First-principles data

Formula	Space group	System	Functional	Remark	Result
B4P2AsSb	Amm2	at 5 GPa	PBEsol on HSE06 bands + spin-orbit coupling	doubtful	directionally averaged electron mobility at 300 K 791.3 cm2/V·s; 300 K hole mobility μ_p, avg. over crystal directions 2501 cm2/V·s
MgZn2O3	I-4m2	at 15 GPa	PBEsol on HSE06 bands + spin-orbit coupling	-	directionally averaged electron mobility at 300 K 168.1 cm2/V·s; in-plane (basal) electron mobility at 300 K 171.4 cm2/V·s; c-axis electron mobility μ_n (300 K) 161.4 cm2/V·s
O4SiSn	Cmmm	(001)-plane biaxial strain: -3%	PBEsol on HSE06 bands + spin-orbit coupling	-	directionally averaged electron mobility at 300 K 268.3 cm2/V·s; average electron mobility μ_e parallel to the strain plane at 300 K 244.7 cm2/V·s; mobility of electrons along the normal to the strained plane at T = 300 K 315.6 cm2/V·s
MgZnSe2	P-4m2	at 3 GPa	PBEsol on HSE06 bands + spin-orbit coupling	-	directionally averaged electron mobility at 300 K 486.2 cm2/V·s; in-plane (basal) electron mobility at 300 K 490.9 cm2/V·s; c-axis electron mobility μ_n (300 K) 476.8 cm2/V·s; 300 K hole mobility μ_p, avg. over crystal directions 36.58 cm2/V·s; hole mobility perpendicular to the c axis at 300 K 37.41 cm2/V·s; hole drift mobility μ_p (∥ c, T = 300 K) 34.92 cm2/V·s